DFT results

the gas-phase reaction Hf(OMe)4(NH2Me) → Hf(OMe)4 + MeNH2 by a collision-limit estimate on ωB97M(2)//PBE0-D3(BJ) (remark: not checked against measurements) => log10 of an upper bound on the high-pressure rate constant in s⁻¹ (200 °C) 9.4, log10 of an upper bound on the high-pressure rate constant in s⁻¹ (300 °C) 10.8, log10 of an upper bound on the high-pressure rate constant in s⁻¹ (400 °C) 11.7
model SiOCH: methylated a-SiO2, 2.8 Si-CH3 nm⁻², 1.4 OH nm⁻², dimethylbis(methylcyclopentadienyl)hafnium adsorbed, surface cell area 1.45 nm², p = 10 Pa by transition-state theory on r2SCAN+rVV10 (remark: not checked against measurements; one patch of a glass that a learned potential made; the slab may have a lower form) => log10 of the equilibrium fractional coverage by the intact molecule, ignoring reactions (250 °C) -6.9
vacuum-separated Hf0.5Zr0.5O2 (101) slab containing 7 cation planes and constructed from the non-centrosymmetric orthorhombic structure (space group Pca2_1), c-axis polarization, alternating hafnium and zirconium planes, uncovered surfaces by HSE06 on r2SCAN+rVV10 geometries (remark: not checked against measurements; includes the effect of the field from its faces' net charge) => excess energy per surface area (mean of both faces, relative to the crystal) 1.777 J/m², energy relative to the bulk monoclinic (P21/c) phase 649.5 meV per cation
the reaction Ni(Cp)* + H* → Ni* + CpH* on Ni-terminated δ-Ni2Si(100) (axes b < a < c) by rev-vdW-DF2 (remark: this method puts whole depositions too far uphill) => reaction energy (each species adsorbed separately) -0.03 eV
S diffusion in fcc Cu (bulk) by DFT-r2SCAN (remark: this method missed its lab check) => energy of the substitutional S above the most stable state of S there 0.00 eV, energy of the pair of substitutional S and a vacancy on Cu sites above the most stable state of S there 0.73 eV
NH4⁺-assisted cleavage by F⁻ of the Si–O bond in a Si(OSiH3)3-OH cluster representing SiO2 in water, associative route in 1 M pre-associated etchant with 3 extra explicit solvent waters by ωB97M-V/SMD//B3LYP-D4 (remark: this method missed its lab check) => gas-phase electronic part of the Gibbs energy barrier at 25 °C -72.8 kJ/mol, continuum solvation part of the Gibbs energy barrier at 25 °C 70.9 kJ/mol, zero-point part of the Gibbs energy barrier at 25 °C 7.8 kJ/mol, thermal enthalpy part of the Gibbs energy barrier at 25 °C -0.8 kJ/mol, entropic (-TΔS) part of the Gibbs energy barrier at 25 °C 59.9 kJ/mol
(0001) surface of β-Si3N4 bearing 6.0 NH2 and 6.0 NH per nm², recoil ejection of NH2 from the surface, COM kick to NH2 along the outward normal, 1 N-Si bond to slab, group's N at depth 0.86 Å from topmost atom, A_cell = 1.50 nm², T = 0 K by HSE06 on r2SCAN geometries (remark: not checked against measurements) => frozen-atom removal energy (to take neutral NH2 far away with every atom frozen) 4.82 eV
TeZn (F-43m), pure-edge Lomer dislocation with b = a/2⟨110⟩, dislocation with b = 1/2⟨110⟩ lying along ⟨110⟩ in the (001) slip plane, lowest-lying core structure located, periodic dipole model, 21 Å between cores by DFT-r2SCAN (remark: not checked against measurements; the crystal between the cell's cores is strongly sheared) => smallest bond angle (at the Te core) 89 degrees, largest bond angle (at the Te core) 125 degrees, lowest change in an atom's Voronoi volume from the bulk (at the Te core) -8.3 %, highest change in an atom's Voronoi volume from the bulk (at the Te core) 21.5 %
Cl-substituted rutile SnO2(110) (initially bare, 1.6 O/nm² replaced, 2 Cl per O), reaction O(surface) + Cl2(g) → 2 Cl(surface) + 1/2 O2(g), surface unit cell of 1.29 nm² by rev-vdW-DF2//r2SCAN+rVV10 (remark: not checked against measurements; sensitive to the slab's thickness) => mean reaction energy (from zero up to this coverage) -1.31 eV
aqueous-phase rupture of the Si–O linkage by H2O, facilitated by H3PO4, in aluminum silicate modeled as the cluster Si(OH)3-OAl(OH)2(H2O), extra explicit waters: 3, etchant: 1 M, mechanism: associative by ωB97M-V/C-PCM//B3LYP-D4 (remark: this method missed its lab check; the metal has fewer neighbors than in many solids, so may react far more easily than its film; the metal may hold too few waters; forms with a further bridge, which can be much lower, were left out) => Gibbs energy barrier at 25 °C (largest rise from the reactants or any minimum reached first) 81.7 kJ/mol, log10 of the Eyring rate per bond in s⁻¹ (25 °C, 1 mol/L of etchant) -1.5
interstitial Zn in amorphous Ta2O5, charge state +2, averaged over cells by PBEsol on r2SCAN geometries (remark: not checked against measurements; a learned potential made the glass) => barrier to migrate 10 Å from its lowest site 1.28 eV
rupture of the Si–Si bond in Si(OH)3-SiH3 (a cluster representing silicon) by hydrolysis in aqueous medium with NH3 as promoter, extra explicit waters: 3, etchant: 1 M, mechanism: associative by ωB97M-V/SMD//B3LYP-D4 (remark: this method missed its lab check) => Gibbs energy barrier at 25 °C (largest rise from the reactants or any minimum reached first) 63.0 kJ/mol, log10 of the Eyring rate per bond in s⁻¹ (25 °C, 1 mol/L of etchant) 1.8, log10 of the second-order Eyring rate constant per bond in L mol⁻¹ s⁻¹ (25 °C, dilute limit) 1.8
amorphous HfO2 surface bearing 6.7 OH groups per nm², reaction PH3 → PH2* + H* (with the H going to the surface's O), surface cell area 1.19 nm², p = 10 Pa by transition-state theory on ωB97M-V//r2SCAN+rVV10 (remark: r2SCAN+rVV10 missed its lab check on sticking probabilities; one patch of a glass that a learned potential made; other bonds change too; the product can fall back, so it assumes a further step that takes 1 s) => log10 of the net rate per site in s⁻¹, ignoring competing reactions (150 °C) -13.8, log10 of the net rate per site in s⁻¹, ignoring competing reactions (250 °C) -13.4, log10 of the net rate per site in s⁻¹, ignoring competing reactions (350 °C) -13.2, log10 of the net rate per site in s⁻¹, ignoring competing reactions (450 °C) -12.9
a 4-atom W cluster on monolayer WS2, lowest form found, unreacted with the surface by HSE06+D3(BJ)//r2SCAN+rVV10 (remark: the same calculation in r2SCAN+rVV10 missed its lab check; rests on an intact structure that is metastable against reacting with the surface) => binding energy per atom against isolated adatoms (positive if bound) 2.79 eV, binding energy per atom against free atoms (positive if bound) 4.35 eV, energy to split into adsorbed clusters of 2 and 2 atoms 5.66 eV
gas-phase dissociative electron attachment e⁻ + BCl3(NHMe2) → BCl3⁻ + HNMe2 by ωB97M-V//ωB97X-D3(BJ) (remark: not checked against measurements) => thermochemical threshold energy at 0 K 0.96 eV
H-covered GaN(000-1), reaction GaH(g) + H* → GaH2* (insertion in a surface bond) at a surface N atom, H on three top atoms in four, 1.05 nm² cell by transition-state theory on r2SCAN+rVV10 (remark: not checked against measurements) => log10 of the rate constant of crossing the barrier in s⁻¹ (from the adsorbed state, 700 °C) 7.3, log10 of the rate constant of crossing the barrier in s⁻¹ (from the adsorbed state, 900 °C) 8.3, log10 of the rate constant of crossing the barrier in s⁻¹ (from the adsorbed state, 1100 °C) 9.0